amorphous Ga-Zn mixed oxide with a molar Ga-to-Zn ratio of 1:2, O atom (bonded to 2 Ga and 1 Zn; 2.85 Å from the defect) at an O vacancy (charge 0; the missing O was bonded to 3 Ga; nearest metals Ga at 1.4 Å, Ga at 1.7 Å, Ga at 2.4 Å, Zn at 3.4 Å and Zn at 3.7 Å) by r2SCAN meta-GGA (remark: such values missed their lab check; a learned potential made the glass; includes a lasting rearrangement of the glass) => ¹⁷O quadrupolar coupling constant C_Q 5.37 MHz, electric field gradient asymmetry parameter 0.59
fluorinated monoclinic HfO2(-111), with 18.3 F per nm², top Hf atom (originally bonded to 6 F; already out on the surface, 6.3 Å from its lattice site) carrying 2 Me2amd (the surface has 2 F fewer; Me2amd = N,N'-dimethylacetamidinate), in a rebuilt form of the surface, 1.31 nm² cell by r²SCAN+rVV10 (remark: includes a rearrangement of the surface; the surface has many rebuilt forms, and lower ones may exist; the surface is metastable, as it has a lower form) => Bader charge of the Hf atom 2.70 e, combined Bader charge of the ligands -0.98 e, outward displacement of the Hf atom -0.10 Å, shortest bond length between the Hf atom and the surface 2.10 Å, number of surface bonds retained by the Hf atom 3
Au (space group Fm-3m), free-standing 2.3 nm diameter [110] nanowire, 69 atoms per repeat, 300 K, current along the wire by PBEsol on rescaled r²SCAN geometries (remark: not checked against measurements) => ballistic conductance at E − E_F = -0.2 eV 45.3 G₀, ballistic conductance at E − E_F = -0.1 eV 46.3 G₀, ballistic conductance at E − E_F = +0.1 eV 49.3 G₀, ballistic conductance at E − E_F = +0.2 eV 49.1 G₀
a-InGaZnO4 cooled at a rate of 3 × 10¹² K/s, Zn atom (bonded to 4 O; 3.83 Å from the defect) at an O vacancy (charge +2; the missing O was bonded to 3 Ga; nearest metals Ga at 1.6 Å, Ga at 2.1 Å, Ga at 2.7 Å, Ga at 2.7 Å and In at 3.2 Å) by r2SCAN meta-GGA (remark: such values missed their lab check; a learned potential made the glass; includes a lasting rearrangement of the glass) => QCC C_Q for Zn-67 15.2 MHz, electric field gradient asymmetry parameter 0.65
NbN (space group P-6m2), Rh diffusion by exchange with a vacancy, substituting for N, as a complex with a vacant N site by PBEsol on r²SCAN geometries (remark: the same calculation in r2SCAN missed its lab check; an upper bound) => activation energy for diffusion with a frozen-in vacancy concentration 2.27 eV
amorphous In-Ga mixed oxide with a molar In-to-Ga ratio of 1:1, O atom (bonded to 3 Ga at 1.84 to 1.90 Å), defect-free, melt-quenched sample 5 by r2SCAN meta-GGA (remark: such values missed their lab check; a learned potential made the glass) => ¹⁷O quadrupolar coupling constant C_Q 5.62 MHz, electric field gradient asymmetry parameter 0.43
α-quartz SiO2(0001) (9.7 geminal silanols per nm²) with 6.3 OH per nm² replaced by F, one impact of a neutral 50 eV Ar atom, incident along the normal, aimed at a point 0.1 Å from the highest Si atom, on a line that passes 1.10 Å from F 0.1 Å above the top and 1.50 Å from O 0.4 Å below the top, slab at 0 K, depths below the host's highest atom, negative above it by r²SCAN molecular dynamics (remark: one trajectory, not a mean) => projectile's kinetic energy 0.8 fs into the simulation 50.02 eV, projectile's kinetic energy 5 fs into the simulation 49.87 eV, projectile's kinetic energy 9.2 fs into the simulation 48.39 eV, projectile's kinetic energy 13.6 fs into the simulation 40.58 eV, projectile's kinetic energy 18.6 fs into the simulation 25.73 eV, projectile's kinetic energy 22.2 fs into the simulation 12.58 eV
GaS (space group P63/mmc), β-GaS prototype, stretched along [0001] with all other strains free to relax by r²SCAN+rVV10 => d(Ga–Ga) (most elongated Ga–Ga bond, tensile strain ε = 0%) 2.437 Å, d(Ga–Ga) (most elongated Ga–Ga bond, tensile strain ε = 1%) 2.442 Å, d(Ga–Ga) (most elongated Ga–Ga bond, tensile strain ε = 1.75%) 2.443 Å, d(Ga–Ga) (most elongated Ga–Ga bond, tensile strain ε = 2.5%) 2.441 Å, d(Ga–Ga) (most elongated Ga–Ga bond, tensile strain ε = 3.8%) 2.447 Å
HfO2/SiO2 on Si0.75Ge0.25(001) strained to Si, O atom (bonded to 2 Si at 1.66 to 1.67 Å with an angle of 164°; 2.7 Å from the defect's centre; 2.8 Å into the amorphous SiO2 from the Si0.75Ge0.25/SiO2 interface at the channel's lower face) at interstitial H (charge +1; 2.8 Å into the amorphous SiO2 from the SiO2/HfO2 interface nearest the channel's lower face) in a stack by r²SCAN ΔSCF on HSE06 geometries (remark: atoms' shifts narrowly missed their lab check; one small model of the interface; the alloy is an ordered stand-in) => O 1s binding energy shift with respect to the average peak position within the amorphous SiO2 on top of the channel without the defect 0.91 eV
the reactant complex of the gas-phase protolysis ScBr2I + HI → ScBrI2 + HBr, singlet by ωB97M-V//ωB97X-D3(BJ) (remark: not checked against measurements) => relative enthalpy ΔH at 298 K (isolated reactants taken as zero) -55.7 kJ/mol
monoclinic HfO2 (space group P21/c), S on O's site next to interstitial H, on the O site with 3 Hf neighbours at a mean 2.08 Å, net spin 0 μB at charge +1 and 1 μB at charge 0 by r2SCAN meta-GGA (remark: one charge is never the lowest (negative U); the host also self-traps holes; such energies were too low in their lab check) => vertical emission energy for radiative hole capture at charge state 0 3.76 eV
gaseous Cd(C8H18O4)(hfac)2 (C8H18O4 has SMILES COCCOCCOCCOC), from the crystal with space group Pna21, 4 formula units per primitive cell by rev-vdW-DF2 => dipole moment magnitude 5.54 D, lowest normal-mode frequency (harmonic) 11 1/cm, average cadmium–oxygen bond length 2.382 Å
SiCH3 adsorbed on Si-terminated HfSi(210) (axes b < c < a) by optB88-vdW//rev-vdW-DF2 (remark: the same calculation in rev-vdW-DF2 missed its lab check) => formation energy E_f with respect to gaseous CH4, SiH4 and H2 0.35 eV
beta-MoSi2 (space group P6222), interstitial Pt atom, each chemical potential set to the energy per atom of the pure element by r²SCAN with HSE06 band edges (remark: an unsure finite-size correction; a lower state may be missing; not checked against measurements) => energy of defect formation with the Fermi level at the gap centre 3.96 eV, most stable charge state with the Fermi level at midgap 0.00 e
SiO2 on 4H-SiC(11-20), Si vacancy (charge +2; 0.7 Å into the 4H-SiC from the interface; nearest its centre are C at 0.5 Å, O at 1.4 Å and C at 1.6 Å) in a stack by PBEsol on HSE06 geometries (remark: atoms' shifts narrowly missed their lab check; one small model of the interface; includes a wider rearrangement of the stack; atoms move off their sites) => defect-induced initial-state C 1s core-level shift for one atom 0.5 Å from the defect center 4.05 eV, defect-induced initial-state O 1s core-level shift for one atom 1.4 Å from the defect center 2.33 eV, defect-induced initial-state C 1s core-level shift for one atom 1.6 Å from the defect center 2.13 eV, defect-induced initial-state C 1s core-level shift for one atom 1.7 Å from the defect center 1.99 eV, defect-induced initial-state O 1s core-level shift for one atom 2.4 Å from the defect center 0.81 eV, defect-induced initial-state Si 2p core-level shift for one atom 2.9 Å from the defect center 1.43 eV
rutile (TiO2), complex formed by Ga incorporated on the Ti sublattice and a missing O atom, charge 0, spin 1/2, about C1 symmetry, nucleus: Ti with 6 O at 1.84 to 2.06 Å, 2.82 Å from the atom with the most spin by r²SCAN on HSE06 geometries (remark: not checked against measurements; the defect's images may have set the spin's place) => nuclear quadrupole coupling constant C_Q of ⁴⁷Ti 21.5 MHz